Calculated properties

Calculations on the reaction P=O + HF → P(F)-OH of one molecule with one P=O bond in phosphosilicate glass with one P to eight Si (modelled as Si32P4O74) (at one 1.46 Å bond picked for a low transition state, with the attacked P bonded to 4 O, and the double bond's O to 1 P, in the product) with r2SCAN+rVV10 (remark: the glass is a bond-switching model) yield a distance from the attacked P to the double bond's O of 1.58 Å, a distance from the attacked P to the molecule's F of 1.71 Å, a distance from the molecule's F to the transferred H of 2.06 Å and a distance from the double bond's O to the transferred H of 0.98 Å. With r2SCAN+rVV10, we obtain for the reaction P=O + H2O → P(OH)-OH of one molecule with one P=O bond in BPSG with an atomic ratio B:P:Si = 3:2:14 (modeled as Si28B6P4O75) (at one 1.45 Å bond picked as typical, with the attacked P bonded to O at 1.45, O at 1.57, O at 1.57 and O at 1.58 Å, and the double bond's O to P at 1.45 Å, the 1st of 2 such, with the molecule beside it, before it reacts) (remark: the glass is a bond-switching model; other bonds change too) a distance from the attacked P to the double bond's O of 1.46 Å, a distance from the attacked P to the molecule's O of 3.51 Å, a distance from the molecule's O to the transferred H of 1.00 Å and a distance from the double bond's O to the transferred H of 1.60 Å.